Computed values

r2SCAN+rVV10 gives CuInTeS [Cc] a bulk modulus B_0 of 63 GPa.
DFT-r2SCAN gives La2Sc4Si3O2 [I4/mmm] a bulk modulus B_0 of 91 GPa.
DFT-r2SCAN predicts that ScHf2N2 [Immm] has a bulk modulus B_0 of 178 GPa.
r2SCAN+rVV10 predicts that GaAlSb2 [I-42d] has a bulk modulus B_0 of 57 GPa.
DFT-r2SCAN gives Rb2LiCoH6 [P-3m1] a bulk modulus B_0 of 20 GPa.
DFT-r2SCAN predicts that Sc5Si6 [Cmmm] has a bulk modulus B_0 of 106 GPa.
r2SCAN+rVV10 gives Tl2MnSnTe4 [I-42m] a bulk modulus B_0 of 27 GPa.
r2SCAN+rVV10 predicts that AgC3O2N4H3 [P-1] has a bulk modulus B_0 of 25 GPa.
r2SCAN+U predicts that Co6O5F7 [P1] has a bulk modulus B_0 of 150 GPa.
DFT-r2SCAN predicts that CaRu(PO4)2 [C2/m] has a bulk modulus B_0 of 84 GPa.
DFT-r2SCAN predicts that Sr3SeO6 [P21/c] has a bulk modulus B_0 of 119 GPa.
DFT-r2SCAN gives Zr6FeZn [I4/mmm] a bulk modulus B_0 of 101 GPa.
r2SCAN+U predicts that BiNiIrO6 [P42nm] has a bulk modulus B_0 of 171 GPa.
DFT-r2SCAN gives Ca2Al(SO4)2ClF2·4H2O [I4/m] a bulk modulus B_0 of 46 GPa.
DFT-r2SCAN predicts that LaRuGa2 [Pnma] has a bulk modulus B_0 of 104 GPa.
DFT-r2SCAN predicts that Nb3Cr8Al [R3m] has a bulk modulus B_0 of 232 GPa.
DFT-r2SCAN gives ZrTi2Ga4 [I4/mmm] a bulk modulus B_0 of 124 GPa.
DFT-r2SCAN predicts that ZrAgZn11 [C2/m] has a bulk modulus B_0 of 107 GPa.
r2SCAN+U predicts that CuMg5Ni2O8 [P4/mmm] has a bulk modulus B_0 of 181 GPa.
r2SCAN+rVV10 predicts that Sr3SbN [P63/mmc] has a bulk modulus B_0 of 36 GPa.
DFT-r2SCAN predicts that MgHf3Ru2 [P4/mmm] has a bulk modulus B_0 of 136 GPa.
DFT-r2SCAN predicts that Sr2AuGa3 [Pmm2] has a bulk modulus B_0 of 49 GPa.
r2SCAN+rVV10 gives C2H6OS [P21/c] a bulk modulus B_0 of 10 GPa.
DFT-r2SCAN predicts that Sc2AsTe [P63/mmc] has a bulk modulus B_0 of 80 GPa.